Computed values

According to DFT-PBEsol, NbSe8Ti2V (Pmmm) has a formation energy of -0.8 eV per atom.
According to DFT-PBE, C2Cr3Mn3Ta6 (Imm2) has a formation energy of -0.3 eV per atom.
At the DFT-PBE level, B2C2Gd (P4/mbm) shows a formation energy of -0.5 eV per atom.
At the PET-OMat-S (machine-learned potential) level, LaSe4V (P2/m) (remark: doubtful: it includes the strain energy of another functional's geometry) shows a formation energy of -1.0 eV per atom.
According to MACE-MPA-0 (machine-learned potential), Al3GaO8Zn2 (R-3m) has a formation energy of -2.6 eV per atom.
At the SevenNet-0 (machine-learned potential) level, Al2N4ScY (Fmmm) shows a formation energy of -1.4 eV per atom.
At the DFT-PBE level, In4Al2N3Sb3 (Cm) shows a formation energy of -0.2 eV per atom.
According to DFT-PBE, a sheet of MgO has a formation energy of -2.3 eV per atom.
At the SevenNet-l3i5+D3(BJ) (machine-learned potential) level, SnPtS2Se2 (Pm) shows a formation energy of -0.4 eV per atom.
According to DFT-PBE, SnSi5C6 (P31m) has a formation energy of -0.1 eV per atom.
According to PET-OMat-S (machine-learned potential), antiperovskite AlCCo3 has a formation energy of -0.3 eV per atom.
At the DFT-PBE level, MgRuSb2 (R3m) shows a formation energy of 0.3 eV per atom.
According to DFT-PBEsol, O6SrTi2Zr (P4/mmm) (remark: doubtful: it includes the strain energy of another functional's geometry) has a formation energy of -2.9 eV per atom.
At the DFT-PBE level, Cd2HgS2Se (P3m1) shows a formation energy of -0.5 eV per atom.
At the MACE-MPA-0 (machine-learned potential) level, Fe2Mn (I4/mmm) shows a formation energy of 0.1 eV per atom.
According to MACE-MPA-0 (machine-learned potential), CaPbNb2O6 (P4/mmm) has a formation energy of -2.5 eV per atom.